Calculated properties

formula; symmetry; system; method; result
Mn2CoZn; -; thin (110)-oriented layer, thickness ≈ 8 Å, Ge substituted for the outermost Zn; HSE12s; magnetic moment 2.50 μB per atom
HfMoGe; Pnma; (001) surface, 12.4 Å film; HSE; work function 4.40 eV
CrMnRuSb; F-43m; -; r²SCAN; "density of states within about 0.4 eV of the Fermi level 0.382 states/eV per atom; spin polarisation near the Fermi level 74.17 %; largest spin moment on one atom 4.067 μB"
high-pressure clinoenstatite (magnesium metasilicate); -; H(O) defect (4-fold site), on 1 of 24 sublattice sites; MACE-MPA-0 (machine-learned potential); substitution energy 5.46 eV
HfZr2Se2Te4; Cm; -; rev-vdW-DF2; volume 28.5 Å³ per atom
La2Pd3AgP4; C222; Cu(Pd) defect (4-fold site), on 1 of 9 sublattice sites; r²SCAN; substitution energy 0.77 eV
H2MnP2O7; C2/c; As substituting for P, 1 in 8; GGA-PBEsol; substitution energy 3.83 eV
Cu3InSe4 (100) surface; I-42m; film thickness 8.4 Å; r2SCAN+D4; density of states within about 0.2 eV of the Fermi level 0.618 states/eV per atom